1. Al4Ca2Ga3Mg (space group P-4m2), neutral Al on the Ca site (Al_Ca), 30 atoms/cell: r²SCAN density of states within about 0.4 eV of the Fermi level 0.277 states/eV per atom
2. K2SbTe4Y (space group P2/m), neutral Y on the Sb site (Y_Sb), 32 atoms per supercell, pure elements as reference: GGA-PBEsol formation energy -3.59 eV
3. IrPt (space group P4/nmm): r²SCAN lattice constant a 2.743 Å, lattice constant c 7.852 Å
4. AgBiIn (space group F-43m), (110) surface plane, slab thickness = 4.8 Å: HSE (remark: doubtful) density of states within about 0.2 eV of the Fermi level 0.507 states/eV per atom